Calculated properties

When Mo3GeSi2 (space group P4/mmm) is calculated with DFT-PBEsol, the volume is 14.1 Å^3/atom.
When rhombohedral Tl2Ga2Se3Te (space group No. 160) ((0001) biaxial strain, ε = +0.8%) is calculated with PET-OMat-S+D3(BJ) (machine-learned potential), the volume is 29.2 Å^3/atom.